DFT (r2SCAN) run on YCoNi3Sn6 in Cm, -2% biaxial strain in the (001) plane finished: mean atomic volume = 19.1 Å3/atom